{"compound": "Cd2 H2 O3", "space_group": "P-3m1", "system": "atomically thin sheet, 1 ML", "method": "HSE06+D3", "electron affinity (EA) [eV]": 2.2}
{"compound": "La2 O6 Sc1 Y1", "space_group": "P21/c", "system": "(010) surface plane, 8.9 Å thick film", "method": "PBEsol", "electron affinity (EA) [eV]": 2.1}
{"compound": "Hf2S3Se", "space_group": "Pm", "system": "sheet, 2 layers", "method": "r²SCAN+D3(BJ)", "electron affinity (EA) [eV]": 5.1}
{"compound": "Li1 O2 Rb1 Zn1", "space_group": "C2/m", "system": "(100) surface plane, 14.3 Å thick film", "method": "r2SCAN", "electron affinity (EA) [eV]": 0.8}
{"compound": "Ba4 Br1 Sb1 Te2", "space_group": "I4/mmm", "system": "(100) surface plane, 6.9 Å thick film", "method": "HSE06", "electron affinity (EA) [eV]": 2.1}
{"compound": "aluminum orthoniobate", "space_group": "P21212", "system": "(010) surface plane, 4.9 Å thick film", "method": "HSEsol", "electron affinity (EA) [eV]": 3.5}
{"compound": "Ge2 In1 K1 O6", "space_group": "C2/c", "system": "(001) surface plane, 5.4 Å thick film", "method": "LDA", "electron affinity (EA) [eV]": 5.3}
{"compound": "Lu1 O3 Y1", "space_group": "R-3", "system": "(10-11) surface plane, 9.3 Å thick film", "method": "HSEsol", "electron affinity (EA) [eV]": 1.5}
{"compound": "tetragonal BaO2", "space_group": "I4/mmm", "system": "(100) surface, 9.4 Å film", "method": "LDA", "electron affinity (EA) [eV]": 1.9}
{"compound": "Cs1 I3 Yb1", "space_group": "Pnma", "system": "(100) surface plane, 8.6 Å thick film", "method": "LDA", "remark": "4f levels left out", "electron affinity (EA) [eV]": 2.9}
{"compound": "α-cristobalite silicon(IV) oxide", "system": "(001) surface plane, 12.3 Å thick film", "method": "r2SCAN", "electron affinity (EA) [eV]": 3.9, "experiment": "SiO2 (amorphous): electron affinity = 0.9 eV (298 K)"}
{"compound": "BaGaGeH", "space_group": "P3m1", "system": "(11-20) surface, 8.6 Å film", "method": "r2SCAN", "electron affinity (EA) [eV]": 3.0}
{"compound": "Ag1 Br1 O2 Sr2", "space_group": "R-3m", "system": "(11-20) surface plane, 8.0 Å thick film", "method": "r²SCAN+D3(BJ)", "electron affinity (EA) [eV]": 1.4}
{"compound": "Rb2PdH2", "space_group": "I4/mmm", "system": "(001) surface, 12.7 Å film", "method": "r2SCAN", "electron affinity (EA) [eV]": 0.4}
{"compound": "Bi2 F8 Ni1", "system": "neutral missing F atom (V_F) (next to 2 Ni) in a sheet, 33-atom supercell", "method": "LDA+U", "remark": "doubtful", "electron affinity (EA) [eV]": 5.0}
{"compound": "Cl2 Cu1 K1", "space_group": "R-3m", "system": "(11-20) surface plane, 9.7 Å thick film", "method": "HSE06", "electron affinity (EA) [eV]": 1.7}
{"compound": "ordered Mg0.5Zn0.5S", "space_group": "Pmc21", "system": "(010) surface plane, 20.3 Å thick film", "method": "mBEEF", "electron affinity (EA) [eV]": 3.1}
{"compound": "tetragonal CsAgCl2", "system": "(100) surface plane, 5.0 Å thick film", "method": "PBEsol", "electron affinity (EA) [eV]": 2.8}
{"compound": "H4 N2 Sr1", "space_group": "I41/amd", "system": "(001) surface plane, 13.6 Å thick film", "method": "SCAN", "electron affinity (EA) [eV]": 1.7}
{"compound": "As1 Cu1 Fr1", "space_group": "C2/m", "system": "(010) surface plane, 6.2 Å thick film", "method": "HSE06", "electron affinity (EA) [eV]": 2.9}
{"compound": "ordered W0.4Mo0.6S1.2Se0.8", "space_group": "Cm", "system": "atomically thin sheet, 1 ML", "method": "rVV10", "electron affinity (EA) [eV]": 4.2}
{"compound": "AgAuCl4", "system": "neutral Cl-on-Au antisite in a sheet, 36-atom cell", "method": "r2SCAN", "electron affinity (EA) [eV]": 5.9}
{"compound": "As1 K1 Li2", "space_group": "R-3m", "system": "(11-20) surface plane, 11.0 Å thick film", "method": "r2SCAN", "electron affinity (EA) [eV]": 2.9}
{"compound": "F6 Pd1 Rb2", "space_group": "Fm-3m", "system": "(111) surface plane, 14.8 Å thick film", "method": "r2SCAN", "electron affinity (EA) [eV]": 4.6}